Simulation summary

* IrPt3Te8 (No. 12): r²SCAN+rVV10 energy of exfoliation 36.4 meV Å⁻², energy of exfoliation 170 meV atom⁻¹, E_exf (lower-energy stacking) 36.7 meV Å⁻², monolayer density of states at the Fermi level 0.32 per eV per atom, monolayer work function 5.06 eV
* InSbSe (Pm): r²SCAN+rVV10 energy of exfoliation 15.7 meV Å⁻², energy of exfoliation 73 meV atom⁻¹, electrostatic potential step across the monolayer 0.51 eV, layer thickness z_max − z_min from atomic coordinates 4.23 angstrom
* TlAg2IrBr8 (P2/m): r²SCAN+rVV10 energy of exfoliation 15.1 meV Å⁻², energy of exfoliation 70 meV atom⁻¹, monolayer ionization energy 5.86 eV, monolayer electron affinity χ 5.32 eV
* PbY2I2 (R-3m): r²SCAN+rVV10 energy of exfoliation 13.1 meV Å⁻², energy of exfoliation 44 meV atom⁻¹, monolayer ionization energy 4.19 eV
* CuP2Se (No. 61): r²SCAN+rVV10 energy of exfoliation 26.8 meV Å⁻², energy of exfoliation 61 meV atom⁻¹, monolayer ionization energy 5.49 eV, monolayer electron affinity χ 4.25 eV
* InPtBa2 (No. 8): r²SCAN+rVV10 energy of exfoliation 26.8 meV Å⁻², energy of exfoliation 130 meV atom⁻¹, monolayer density of states at the Fermi level 0.79 per eV per atom, monolayer work function 2.41 eV, M_tot (monolayer) 0.58 μB per formula unit
* Sr(ClO4)2·4H2O (No. 2): r²SCAN+rVV10 energy of exfoliation 23.0 meV Å⁻², energy of exfoliation 25 meV atom⁻¹, E_exf (unrelaxed layer) 31.2 meV Å⁻², monolayer ionization energy 8.10 eV, monolayer electron affinity χ 1.61 eV
* C9H4CoN2O4 (No. 14): r²SCAN+rVV10 energy of exfoliation 28.3 meV Å⁻², energy of exfoliation 37 meV atom⁻¹, monolayer ionization energy 5.29 eV, monolayer electron affinity χ 3.42 eV
* HgSr3Br8 (No. 166): r²SCAN+rVV10 energy of exfoliation 10.3 meV Å⁻², energy of exfoliation 58 meV atom⁻¹, monolayer ionization energy 7.53 eV
* UNaO3Cl (No. 11): r²SCAN+rVV10 energy of exfoliation 11.6 meV Å⁻², energy of exfoliation 24 meV atom⁻¹, E_exf (lower-energy stacking) 14.6 meV Å⁻²
* BiSe2 (C2/m): r²SCAN+rVV10 energy of exfoliation 35.7 meV Å⁻², energy of exfoliation 182 meV atom⁻¹, monolayer ionization energy 4.69 eV
* Hf3ScSe8 (No. 12): r²SCAN+rVV10 energy of exfoliation 18.2 meV Å⁻², energy of exfoliation 74 meV atom⁻¹, E_exf (lower-energy stacking) 21.0 meV Å⁻², monolayer density of states at the Fermi level 0.22 per eV per atom, monolayer work function 6.49 eV
* WLa2Te6O18 (No. 158): r²SCAN+rVV10 energy of exfoliation 29.8 meV Å⁻², energy of exfoliation 44 meV atom⁻¹, electrostatic potential step across the monolayer 0.35 eV
* As2S3 (No. 166): r²SCAN+rVV10 energy of exfoliation 19.3 meV Å⁻², energy of exfoliation 44 meV atom⁻¹, monolayer ionization energy 5.87 eV, monolayer electron affinity χ 4.70 eV
* MgI2 (No. 164): r²SCAN+rVV10 energy of exfoliation 11.8 meV Å⁻², energy of exfoliation 59 meV atom⁻¹, monolayer ionization energy 6.74 eV
* VCl3 (No. 2): r²SCAN+U+rVV10 energy of exfoliation 12.4 meV Å⁻², energy of exfoliation 50 meV atom⁻¹, monolayer ionization energy 7.26 eV, monolayer electron affinity χ 5.72 eV